Crystal & Case & Functional & Remark & NQCC C_Q for Ga-71 [MHz] \\
\hline
amorphous gallium zinc oxide with an atomic Ga:Zn ratio of 5:1 & Ga atom (bonded to 6 O at 1.89 to 2.11 Å), pristine, quenched model 5 & r²SCAN with semicore states & such values missed their lab check; a learned potential made the glass & 18.9 \\